- Nb4InC2P (space group P-6m2), As_P, sublattice concentration 1/4: GGA-PBEsol substitutional energy 0.8 eV
- C15 GdIr2, Zr_Gd, sublattice concentration 1/8: HSE substitutional energy 0.3 eV
- Cu3AsS4 (space group P-43m), Au substituting for As, 1 in 4: r²SCAN substitutional energy 0.8 eV
- titanium trisulfide (space group P21/m), Y_Ti, sublattice concentration 1/8: r²SCAN+D3(BJ) substitutional energy -0.4 eV
- YScAl4 (space group F-43m), Zr substituting for Sc, 1 in 8: DFT-LDA (remark: doubtful: it includes the strain energy of another functional's geometry) substitutional energy -0.1 eV
- BaMg2Ag4Zn (space group R-3m), Pt substituting for Ag (13-fold site), 1 in 16: GGA-PBEsol substitutional energy -0.9 eV
- In7P6As (space group R3m), Pb substituting for In (site 2 of 7), 1 in 21: N12 (remark: doubtful: it includes the strain energy of another functional's geometry) substitutional energy 1.4 eV
- TiWCoPt (space group Pmmm), Sc_Ti, sublattice concentration 1/8: HSE substitutional energy 0.8 eV
- Sc4Pt2Zn (space group R-3m), Zr substituting for Sc (11-fold site), 1 in 16: AM05 (remark: doubtful: it includes the strain energy of another functional's geometry) substitutional energy 0.6 eV
- SrPt3Si2 (space group P6/mmm), Sn_Si, sublattice concentration 1/12: r²SCAN substitutional energy 0.7 eV
- Zr10FeSb5 (space group C2), Sc_Zr (6-fold site), sublattice concentration 1/20: SevenNet-l3i5 (machine-learned potential) substitutional energy 0.0 eV
- monoclinic Gd2O3 (space group C2/m), Ca substituting for Gd (site 2 of 3), 1 in 12: HSE (remark: doubtful: it includes the strain energy of another functional's geometry) substitutional energy 4.4 eV
- indium disilicate (space group C2/m), Hf_In, sublattice concentration 1/6: r²SCAN+rVV10 substitutional energy -3.4 eV
- niobium monosulfide (space group P-3m1), Hf_Nb, sublattice concentration 1/18: HSE substitutional energy -1.0 eV
- Ba2CuZn (space group P63/mmc), Fe_Cu, sublattice concentration 1/8: GGA-PBEsol (remark: doubtful) substitutional energy 1.3 eV
- GaAl3B4N8 (space group Cm), O_N (site 3 of 8), sublattice concentration 1/16: GGA-PBEsol (remark: doubtful: the cells may differ in a second way, such as a distortion that only some of them made, so their differences needn't come from the stated change) substitutional energy 0.1 eV
- HfSn2SiO8 (space group I-4m2), Ge substituting for Si, 1 in 4: r²SCAN substitutional energy 3.5 eV
- In4Te2SeS (space group R3m), Si_In (site 1 of 4), sublattice concentration 1/16: HSE06+D3(BJ) (remark: doubtful: it includes the strain energy of another functional's geometry) substitutional energy 1.8 eV
- A15 triniobium aluminide, Ti_Nb, sublattice concentration 1/24: PET-OMAD-S (machine-learned potential) substitutional energy -0.1 eV
- Sr2Ag4Zn3In (space group C222), Hg substituting for Zn (8-fold site), 1 in 9: r²SCAN+SOC (remark: doubtful: it includes the strain energy of another functional's geometry) substitutional energy -0.4 eV
- Li4MoO5 (space group P-1), Br_O (site 2 of 5), sublattice concentration 1/20: optB86b-vdW (remark: doubtful: it includes the strain energy of another functional's geometry) substitutional energy 3.7 eV
- kesterite copper zinc germanium sulfide, Ga_Ge, sublattice concentration 1/4: optB88-vdW (remark: doubtful: it includes the strain energy of another functional's geometry) substitutional energy -0.8 eV
- TaRuB (space group Pmma), Nb_Ta (11-fold site), sublattice concentration 1/12: r²SCAN (remark: doubtful: the cells may differ in a second way, such as a distortion that only some of them made, so their differences needn't come from the stated change) substitutional energy 0.1 eV
- VPd9Sn2 (space group P4/mmm), In_Sn, sublattice concentration 1/4: r²SCAN substitutional energy -0.1 eV
- Ta3W2Mo3 (space group R-3m), Sc_Ta, sublattice concentration 1/12: GGA-PBEsol substitutional energy 1.2 eV
- enargite-type Cu3SbS4, In_Cu (site 2 of 2), sublattice concentration 1/12: PET-MAD-S 1.6 (machine-learned potential) substitutional energy -0.2 eV
- BaSr2O (space group Fd-3m), La substituting for Sr, 1 in 16: MACE-MPA-0 (machine-learned potential) substitutional energy -0.3 eV
- Sc4Ir7Ge6 (space group Im-3m), Si_Ge, sublattice concentration 1/12: GGA-PBEsol substitutional energy -0.6 eV
- InSiTe3 (space group P-31m), Sr_In, sublattice concentration 1/6: SCAN+rVV10 (remark: doubtful: it includes the strain energy of another functional's geometry) substitutional energy -1.9 eV
- Zr2S (space group P-3m1), Cl_S, sublattice concentration 1/9: r²SCAN (remark: doubtful) substitutional energy 1.9 eV
- Pd3In2S2 (space group R-3m), Se_S, sublattice concentration 1/8: HSE substitutional energy 0.1 eV
- Au8Al3 (space group R-3c), Pb substituting for Al (site 3 of 3), 1 in 12: optB86b-vdW (remark: doubtful: it includes the strain energy of another functional's geometry) substitutional energy 1.8 eV